DFT results

Task: estimate the PBE result for CoAg (No. 221).
Answer: D(EF) 1.061 states/eV per atom, mean magnitude of the group velocity on the Fermi surface 3.152 10⁵ m/s, spin polarisation in the vicinity of the Fermi level -73.95 %, maximum local spin moment 1.844 Bohr magnetons and energy difference ΔE with respect to the Cmmm phase 64.51 meV per atom

Task: estimate the GW (G₀W₀@PBEsol) result for sphalerite ZnSe ((001) in-plane biaxial strain of -1.5%).
Answer: calculated Eg^dir 2.065 eV
In the lab, ZnSe (F-43m) shows a band gap of 2.7 eV (p-type).

Task: estimate the SevenNet-0 (machine-learned potential) result for a nanosheet of BiSbTe3 (ε_biax = +4.5% in plane) (remark: without LO-TO splitting).
Answer: maximum zone-center phonon frequency (no LO-TO splitting) 145 cm^-1

Q: What does PBEsol give for NiCuAl2 (No. 123) (+3.6% biaxial strain in (001), no Poisson relaxation)?
A: The near-Fermi-level density of states (DOS, window half-width ≈ 0.2 eV) is 0.263 states/eV per atom, the mean magnitude of the group velocity on the Fermi surface is 8.590 10⁵ m/s and the strain energy is 27.35 meV per atom.